Computed values

crystal, symmetry, functional, result
CsMgCrF6, P312, HSE06, calculated E_g (direct) 5.95 eV
TiAlGe (titanium aluminum germanide), "Cmcm, No. 63", r2SCAN, Al NQCC (absolute value) 3.14 MHz; highest pure quadrupole resonance frequency of aluminum 0.932 MHz; principal EFG component V_zz at the Ge site 13.0 ×10²¹ V/m²; germanium electric field gradient (EFG) asymmetry parameter 0.50; Ge NQCC (absolute value) 61.8 MHz; highest pure quadrupole resonance frequency of germanium 10.1 MHz
AgAl(SeO4)2, P-3, r2SCAN, Se–O nearest-neighbor distance 1.61 Å; Al–O nearest-neighbor distance 1.89 Å; Ag–O nearest-neighbor distance 2.84 Å
CaP₃ (calcium phosphide), "C2/m, No. 12", r2SCAN, energy separation between the two highest valence bands 0.53 eV
F2 S1 Sr2, "P3̄m1, No. 164", r2SCAN, K_0 62 GPa
B15 K7 O30 Sr1 Y2, "R32, No. 155", r2SCAN, "n-type DOS effective mass 0.63 m_e; effective density of states in the conduction band at 300 K 1.2e+19 cm^-3; gap to the next-higher conduction band 0.97 eV; hole effective mass 4.6 m_e; m*_DOS,h 13 m_e; effective density of states at the valence band edge at 300 K 1.2e+21 cm^-3"
KLiThBr₆ (potassium lithium thorium bromide), "P3̄1c, No. 163", HSE06, calculated E_g (direct) 5.66 eV; calculated band gap with SOC 5.44 eV; calculated direct band gap with SOC 5.48 eV
Cs3Ag2MnCl8, P-3m1, r2SCAN+U+rVV10, number of electrons in occupied 5p states per Cs atom 6.0; occupied Cs 5p band centre relative to E_F -6.97 eV; number of electrons in occupied 4d states per Ag atom 9.8; occupied Ag 4d band centre relative to E_F -2.44 eV; number of electrons in occupied 3d states per Mn atom 5.1; occupied Mn 3d band centre relative to E_F -3.81 eV
K2GeTe5, I4/mcm, r2SCAN+rVV10, number of electrons in occupied 3p states per K atom 6.0; barycentre of the filled part of the K 3p band referenced to the valence band edge E_v -14.30 eV; number of electrons in occupied 4s states per Ge atom 1.4; barycentre of the filled part of the Ge 4s band referenced to the valence band edge E_v -9.30 eV; number of electrons in occupied 4p states per Ge atom 2.4; number of electrons in occupied 5s states per Te atom 1.9
La₅BiSe₄ (lanthanum bismuth selenide), "Immm, No. 71", r2SCAN+rVV10, La–Se nearest-neighbor distance 3.03 Å; La–Bi nearest-neighbor distance 3.11 Å
La6 S5 Sb1, "C2/m, No. 12", r2SCAN+rVV10, bare Drude plasma energy 3.60 eV; unscreened plasma energy (minimum over polarisation directions) 3.34 eV; first (lowest) plasmon energy 1.93 eV; width of the transparent region above the plasmon frequency 0.00 eV; absorptance averaged over the solar spectrum in the opaque limit 48 %; VLT (10 nm film) 74 %
Cs1 Lu1 P2 S6, "P1̄, No. 2", r2SCAN+rVV10, energy separation between the two highest valence bands 0.07 eV